DFT results

r²SCAN predicts that trigonal La2AsO2 (P-3m1, no. 164) (remark: the magnetic order is undecided) has a net magnetic moment μ of 0.00 μ_B/atom.
r2SCAN+rVV10 gives Bi4TeS5 (P2/m) a net magnetic moment μ of 0.00 μ_B/atom.
r²SCAN predicts that hexagonal intermetallic Mg2Cu (P6222, no. 180) has a net magnetic moment μ of 0.00 μ_B/atom.
r²SCAN predicts that monoclinic ordered Mg0.5Cd0.5As2 (Pc, no. 7) has a net magnetic moment μ of 0.00 μ_B/atom.
r2SCAN0 predicts that PbMoO4 (I41/amd) has a net magnetic moment μ of 0.00 μ_B/atom.
r²SCAN predicts that tetragonal Ba2CaZrH2O4 (P4/mmm, no. 123) has a net magnetic moment μ of 0.00 μ_B/atom.
r²SCAN predicts that BaCu2SnSeS3 (Ama2) has a net magnetic moment μ of 0.00 μ_B/atom.
r2SCANh gives hexagonal Ca2ZrO3 (calcium zirconium oxide) (P63/mmc, no. 194) a net magnetic moment μ of 0.00 μ_B/atom.
r²SCAN gives trigonal In5Al7N7 (indium aluminum nitride) (P3m1, no. 156) a net magnetic moment μ of 0.00 μ_B/atom.
r2SCAN+U gives orthorhombic Mg3CdV4F16 (magnesium cadmium vanadium fluoride) (Cmmm, no. 65) a net magnetic moment μ of 0.00 μ_B/atom.
r²SCAN gives Zr4TiGe3 (I4/mcm) a net magnetic moment μ of 0.00 μ_B/atom.
r2SCAN+rVV10 predicts that TcGaAl (P3212) has a net magnetic moment μ of 0.00 μ_B/atom.
r²SCAN predicts that zinc-blende CaTe has a net magnetic moment μ of 0.00 μ_B/atom.
r2SCAN+rVV10 predicts that Ta7S2 (I4/mmm) has a net magnetic moment μ of 0.00 μ_B/atom.
r²SCAN predicts that tetragonal Pb4LaTe5 (lead lanthanum telluride) (I4/mmm, no. 139) has a net magnetic moment μ of 0.00 μ_B/atom.
r2SCAN+rVV10 predicts that Ti2TaBi (P4/nmm) has a net magnetic moment μ of 0.00 μ_B/atom.
r²SCAN gives WOs2C2 (P63/mmc) a net magnetic moment μ of 0.00 μ_B/atom.
HSE06 predicts that Gd2Pd2O7 (Fd-3m) has a net magnetic moment μ of 0.00 μ_B/atom.
r²SCAN gives tetragonal Li2MgZnP2 (lithium magnesium zinc phosphide) (I-42d, no. 122) a net magnetic moment μ of 0.00 μ_B/atom.
r²SCAN predicts that trigonal NaHfTi2N4 (sodium hafnium titanium nitride) (P3m1, no. 156) has a net magnetic moment μ of 0.00 μ_B/atom.
r²SCAN predicts that triclinic Gd4NiHf2O12 (gadolinium nickel hafnium oxide) (P-1, no. 2) has a net magnetic moment μ of 0.00 μ_B/atom.
GGA-PBEsol predicts that monoclinic Zr14O3N13 (Pm, no. 6) has a net magnetic moment μ of 0.00 μ_B/atom.
r²SCAN predicts that orthorhombic CaAlB3O7 (Cmme, no. 67) has a net magnetic moment μ of 0.00 μ_B/atom.
r²SCAN gives ScTaW2C4 (Pnma) a net magnetic moment μ of 0.00 μ_B/atom.